Calculated properties

1. Al<sub>4</sub>N<sub>3</sub>P in P3m1, substitutional Se impurity at the P site, 1-in-4 replacement: DFT (PBEsol) substitution energy 0.34 eV
2. PbZn<sub>3</sub>S<sub>4</sub> in P-43m, substitutional B impurity at the Zn site, 1-in-12 replacement: r2SCAN meta-GGA substitution energy 3.39 eV
3. anti-Th3P4-type Y<sub>4</sub>Sb<sub>3</sub>, substitutional Bi impurity at the Sb site, 1-in-12 replacement: HSE06 hybrid DFT (remark: doubtful: it includes the strain energy of another functional's geometry) substitution energy 0.61 eV
4. IrNiSi4 in R-3m, Sb substituting for Si (4-fold site), 1 in 16: r2SCAN+SOC substitution energy 1.88 eV
5. WSn3S4Se4 in R3m, P substituting for S (next to 3 Sn), 1 in 8: r2SCAN meta-GGA substitution energy 1.54 eV
6. In5AlP4As2 in Pm, Cd substituting for Al, 1 in 4: HSE06 hybrid DFT substitution energy 1.95 eV
7. CuBC<sub>4</sub>N<sub>4</sub> in P-43m, substitutional Cl impurity at the C site, 1-in-16 replacement: DFT-LDA (remark: doubtful: it includes the strain energy of another functional's geometry) substitution energy 1.82 eV
8. orthorhombic LaScO<sub>3</sub> in Pnma, substitutional Se impurity at the O site (4-fold site), 1-in-24 replacement: DFT-LDA (remark: doubtful: it includes the strain energy of another functional's geometry) substitution energy 5.62 eV